Calculated properties

single H adatom on a suspended As monolayer with the buckled hexagonal structure by rev-vdW-DF2 (remark: not checked against measurements) → formation energy when neutral (from H2 gas) 1.08 eV
palladium adatom on free-standing monolayer hexagonal BN by rev-vdW-DF2 (remark: not checked against measurements) → formation energy when neutral (from fcc Pd) 2.89 eV
Se-site Cr in free-standing 2H-MoSe2 single layer by r2SCAN+rVV10 (remark: a lower bound, as the guest's own compounds aren't counted; not checked against measurements) → formation energy when neutral (Mo-rich, with Cr from bcc Cr) 2.67 eV, formation energy when neutral (Se-rich, with Cr from bcc Cr) 3.70 eV
an adatom of Bi on free-standing monolayer 1T-HfSe2 by rev-vdW-DF2 (remark: not checked against measurements) → formation energy when neutral (from solid Bi) 1.98 eV
Rh at the Pd site of monolayer PdS2 in the pentagonal phase (free-standing) by r2SCAN+rVV10 (remark: not checked against measurements) → formation energy when neutral (from fcc Rh and fcc Pd) 0.52 eV
intralayer Mo_i in freestanding 1L-MoS2 (2H, biaxial strain ε = +2%) by HSE (remark: not checked against measurements) → formation energy when neutral (from bcc Mo) 3.63 eV, formation energy when neutral (Mo-rich) 3.63 eV, formation energy when neutral (S-rich) 6.51 eV
Ni on Se's site in free-standing monolayer 1T-PtSe2 by HSE (remark: depends on the cell's size; a hybrid suits the metal reservoir poorly; not checked against measurements) → formation energy when neutral (from fcc Ni and solid Se) 1.81 eV
W-site Al in free-standing 2H-WS2 single layer by HSE (remark: a lower bound, as the guest's own compounds aren't counted; not checked against measurements) → formation energy when neutral (W-rich, with Al from fcc Al) 3.28 eV, formation energy when neutral (S-rich, with Al from fcc Al) 0.53 eV
(N_Se)_2 complex on adjacent sites across the thickness of a free-standing 2H-WSe2 single layer by r2SCAN+rVV10 (remark: a lower bound, as the guest's own compounds aren't counted; not checked against measurements) → formation energy when neutral (W-rich, with N from N2 gas) 0.87 eV, formation energy when neutral (Se-rich, with N from N2 gas) 2.49 eV
Ni adsorbed on free-standing single-layer GaSe by rev-vdW-DF2 (remark: the same atoms are lower as another defect; not checked against measurements) → formation energy when neutral (from fcc Ni) 2.13 eV
H-adatom-decorated Ta_Mo in isolated 1L 2H-MoTe2 by rev-vdW-DF2 (remark: the same atoms are lower as another defect; not checked against measurements) → formation energy when neutral (from bcc Ta, H2 gas and bcc Mo) 0.41 eV
Ge_Se in free-standing puckered monolayer GeSe by r2SCAN+rVV10 (remark: the same atoms are lower as another defect; not checked against measurements) → formation energy when neutral (from diamond-structure Ge and solid Se) 2.18 eV, formation energy when neutral (Ge-rich) 2.01 eV, formation energy when neutral (Se-rich) 2.35 eV
nitrogen atom replacing oxygen in a free-standing BiOCl monolayer by r2SCAN+rVV10 (remark: not checked against measurements) → formation energy when neutral (from N2 gas and O2 gas) 4.99 eV
Ti adatom on freestanding monolayer β-antimonene by HSE (remark: not checked against measurements) → formation energy when neutral (from hcp Ti) 1.27 eV
two adjacent S vacancies on the same face of suspended single-layer 1T-PtS2 by HSE (remark: a hybrid suits the metal reservoir poorly; not checked against measurements) → formation energy when neutral (from α-S) 4.05 eV, formation energy when neutral (Pt-rich) 2.62 eV, formation energy when neutral (S-rich) 4.05 eV
in-layer Se interstitial in free-standing InSe monolayer by rev-vdW-DF2 (remark: its spin or shape changed in this method; not checked against measurements) → formation energy when neutral (from solid Se) 0.19 eV, formation energy when neutral (In-rich) 1.08 eV, formation energy when neutral (Se-rich) 0.19 eV
Co substituting for Hf in free-standing monolayer 1T-HfS2 by r2SCAN+rVV10 (remark: not checked against measurements) → formation energy when neutral (from hcp Co and hcp Hf) 5.76 eV
(O2)_S in free-standing monolayer GaS by rev-vdW-DF2 (remark: a lower bound, as the guest's own compounds aren't counted; not checked against measurements) → formation energy when neutral (Ga-rich, with O from O2 gas) -5.14 eV, formation energy when neutral (S-rich, with O from O2 gas) -3.86 eV
free-standing single layer of 1T-SnSe2 with one adsorbed oxygen atom by rev-vdW-DF2 (remark: the same atoms are lower as another defect; not checked against measurements) → formation energy when neutral (from O2 gas) -0.86 eV
N on an outer site of S in free-standing monolayer TiS3 by HSE (remark: a lower bound, as the guest's own compounds aren't counted; not checked against measurements) → formation energy when neutral (Ti-rich, with N from N2 gas) 0.48 eV, formation energy when neutral (S-rich, with N from N2 gas) 1.98 eV
O2 group replacing one Se atom in a suspended 1T-ZrSe2 monolayer by r2SCAN+rVV10 (remark: depends on the cell's size; the same atoms are lower as another defect; not checked against measurements) → formation energy when neutral (from O2 gas and solid Se) -4.49 eV
free-standing monolayer phosphorene with an K adatom by HSE (remark: depends on the cell's size; not checked against measurements) → formation energy when neutral (from bcc K) -0.68 eV
silicon vacancy in free-standing single-layer MoSi2N4 by HSE (remark: not checked against measurements) → formation energy when neutral (from diamond-structure Si) 10.70 eV
C substituting for S in free-standing monolayer 1T-SnS2 by rev-vdW-DF2 (remark: not checked against measurements) → formation energy when neutral (from graphite and α-S) 4.58 eV
P on S's site in free-standing monolayer GeS (puckered) by r2SCAN+rVV10 (remark: not checked against measurements) → formation energy when neutral (from black P and α-S) 1.74 eV